Simulation summary

When CaPbHgO4 (P2/m) is calculated with r2SCAN, the shortest Pb–O distance is 2.14 Å, the shortest Hg–O distance is 2.30 Å and the shortest Ca–O distance is 2.33 Å.
When C18H20Li2O12 (P-1) is calculated with r2SCAN+rVV10, the shortest H–O distance is 0.97 Å, the shortest H–C distance is 1.09 Å, the shortest C–O distance is 1.24 Å, the shortest C–C bond length is 1.39 Å and the shortest Li–O distance is 1.91 Å.
When Rb3LiCa2F9 (P-3m1) is calculated with r2SCAN, the shortest Li–F distance is 2.05 Å, the shortest Ca–F distance is 2.21 Å and the shortest Rb–F distance is 3.00 Å.
We ran r2SCAN on Mg2ZnAl (Cm) and found that its shortest Zn–Al distance is 2.70 Å and its shortest Mg–Zn distance is 2.87 Å.
When Ni7Zn3 (C2/m) is calculated with r2SCAN, the shortest Ni–Zn distance is 2.44 Å and the shortest Ni–Ni bond length is 2.46 Å.
We ran r2SCAN on PdAu6Zn5 (Cmmm) and found that its shortest Au–Zn distance is 2.59 Å and its shortest Pd–Au distance is 2.79 Å.
When Sr3ThTe7 (Imm2) is calculated with r2SCAN+rVV10, the shortest Te–Te bond length is 2.74 Å, the shortest Th–Te distance is 3.13 Å and the shortest Sr–Te distance is 3.31 Å.
We ran r2SCAN on Cu2SeS3 (Pm) and found that its shortest S–S bond length is 2.03 Å, its shortest Se–S distance is 2.18 Å and its shortest Cu–S distance is 2.39 Å.